Computed values

| Compound | System | Functional | Remark | E_ads (negative for stable adsorption) [eV] |
|---|---|---|---|---|
| SiH2(NEt2)2 adsorbed on amorphous HfO2 with 6.7 OH per nm² | undissociated, 0.42 molecules/nm² | ωB97M-V//r2SCAN+rVV10 | not checked against measurements; one small patch, and a learned potential made the glass | -1.44 |